Formula	Space group	Method	Result
NaCoNp2O8	Cmmm	r2SCAN	nearest neighbours (Co–O) 1.87 Å; nearest neighbours (Np–O) 1.89 Å; nearest neighbours (Na–O) 2.13 Å
Al3Ga2PtSc3	P-62m	r2SCAN	electrons per atom (filled shells, Sc 3d) 1.8; band centre from the Fermi level (filled shells, Sc 3d) -2.05 eV; electrons per atom (filled shells, Pt 5d) 9.0; band centre from the Fermi level (filled shells, Pt 5d) -4.43 eV; electrons per atom (filled shells, Ga 4s) 1.1; band centre from the Fermi level (filled shells, Ga 4s) -7.01 eV
InBa2N	Cmcm	r2SCAN+rVV10	plasma frequency 2.13 eV; rms Fermi velocity 3.57 ×10⁵ m/s; resistivity times mean free path 44.1 ×10⁻¹⁶ Ω m²; lowest plasma frequency 1.37 eV; highest plasma frequency 3.10 eV; resistivity times mean free path along best axis 24.2 ×10⁻¹⁶ Ω m²
PuRa2NaO6	Fm-3m	r2SCAN+U	largest spin moment within a sphere 1.24 μB
Sn3GaIr4La2	P-4m2	r2SCAN	electrons per atom (filled shells, Sn 5p) 2.6; band centre from the Fermi level (filled shells, Sn 5p) -3.50 eV
FeHfGe	P-62m	r2SCAN	nearest neighbours (Fe–Ge) 2.46 Å; nearest neighbours (Hf–Ge) 2.71 Å
YMgPd2As2	P63/mmc	r2SCAN	mean Bader basin volume (Y) 15.4 Å³; mean Bader basin volume (Mg) 5.7 Å³; mean Bader basin volume (Pd) 21.8 Å³; mean Bader basin volume (As) 22.4 Å³
CuAmOS	P4/nmm	r2SCAN	mean Bader basin volume (Cu) 12.2 Å³; mean Bader basin volume (Am) 18.1 Å³; mean Bader basin volume (O) 11.6 Å³; mean Bader basin volume (S) 21.5 Å³
VFeCoRh	I-4m2	r2SCAN	volume 12.6 Å³ per atom
Ga3RuNi2Sc3	P-62m	r2SCAN	electrons per atom (filled shells, Sc 3d) 1.9; band centre from the Fermi level (filled shells, Sc 3d) -2.06 eV; electrons per atom (filled shells, Ni 3d) 8.9; band centre from the Fermi level (filled shells, Ni 3d) -1.93 eV; electrons per atom (filled shells, Ru 4d) 7.5; band centre from the Fermi level (filled shells, Ru 4d) -2.19 eV
TaCaBO5	C2/c	r2SCAN	quadrupole coupling size (Ta) 2030 MHz; highest NQR line (Ta) 401 MHz; field gradient Vzz (B) 0.05 ×10²¹ V/m²; field gradient's asymmetry (B) 1; quadrupole coupling size (B) 0.049 MHz; highest NQR line (B) 0.028 MHz
AgCaSrBa	P4mm	r2SCAN	mean Bader basin volume (Ba) 38.8 Å³; mean Bader basin volume (Sr) 47.2 Å³; mean Bader basin volume (Ca) 33.6 Å³; mean Bader basin volume (Ag) 45.5 Å³